crystal  system  method  remark  result
otherwise H-covered Si(001) with a (2×1) reconstruction  reaction Cl* + H* → HCl(g) (recombinative desorption) at neighbouring atoms of two dimers in one row (Si-Cl and Ge-H), 2.36 nm² surface cell  RPBE//r2SCAN+rVV10  r2SCAN+rVV10 missed its lab check on barriers; a lower path may exist; a spin crossing wasn't calculated; no saddle was found  activation barrier 2.40 eV
F-terminated Si(111) with one F per top-layer Si atom  etch step F2(g) → F (on a further Si) + F (on its neighbour Si and a further Si), with the surface's Si-Si parted (the first reaction of F2 near the Si-Si back bond of (*Si)3SiF), 1.15 nm² surface cell  RPBE//r2SCAN+rVV10  r2SCAN+rVV10 missed its lab check on barriers; another bond may react more easily  activation barrier (from the adsorbed state) 0.46 eV; transition-state energy (relative to the separated reactants) 0.55 eV; reverse barrier 5.08 eV; overall barrier (largest rise from any state to a later one) 0.55 eV
α-cristobalite SiO2(101) slab terminated by 4.9 single Si–OH groups per nm² of surface  etch step (*O)2(*S)SiF + H2O(g) → (*O)2SiF(OH) + *SH (H2O breaking the Si-S back bond; S in place of one of the site's O neighbours), 1.63 nm² surface cell  RPBE//r2SCAN+rVV10  r2SCAN+rVV10 missed its lab check on barriers  activation barrier (from the adsorbed state) 1.96 eV; transition-state energy (relative to the separated reactants) 1.67 eV; reverse barrier 0.60 eV
pristine Ge(100) in the p(2×2) asymmetric-dimer structure  etch step F2(g) → 2 F (each on 1 Ge) (F2 breaking its F-F bond), 1.28 nm² surface cell  r2SCAN+rVV10  not checked against measurements; no saddle was found  activation barrier (from the start of the path) 0.00 eV